First-principles data

MACE-MPA-0 (machine-learned potential) gives Ni5Mn2Si (Pbam, No. 55) (remark: without LO-TO splitting) a highest-frequency Γ mode without LO–TO splitting of 347 cm⁻¹. r2SCAN meta-GGA gives SnCo7 (Fm-3m, No. 225) (at the lattice parameters of Pd7Sn) a net magnetization of 1.59 μB/atom. LAK gives SnCdS (P3m1, No. 156) a calculated band gap of 0.00 eV. HSE06 hybrid DFT predicts that GaCd5Mn2 (Pbam, No. 55) has a calculated band gap of 0.00 eV.